Calculations on a (3 1 1)-oriented surface of Pd-In compound Pd3In in Pm-3m, No. 221 (3.6 Å slab) with vdW-DF-C09 yield a density of states within about 0.2 eV of the Fermi energy of 0.852 states/eV per atom. With optB86b-vdW+SOC, we obtain for NpAsTe in P4/nmm a density of states within about 0.2 eV of the Fermi energy of 1.872 states/eV per atom, a largest local spin magnetic moment μ_spin of 3.135 μ_B and a maximum magnitude of the site-projected orbital moment of 3.515 μ_B. Calculations on the (110) surface of Sc4PdIn3 in P4/mmm (9.3 Å film) with GGA-PBEsol yield a density of states within about 0.2 eV of the Fermi energy of 0.860 states/eV per atom. Calculations on a (10-10)-oriented surface of titanium zinc arsenide (Ti6ZnAs2) in P-62m, No. 189 (5.9 Å slab) with r²SCAN yield a density of states within about 0.2 eV of the Fermi energy of 1.849 states/eV per atom.